formula	symmetry	method	remark	energy of mixing from In2Ga2PAs3 and In2Ga2PSb3 in the Pmm2 structure [meV/atom]
In4Ga4P2Sb3As3	C2	PBEsol+D3(BJ)	doubtful: it includes the strain energy of another functional's geometry	8.662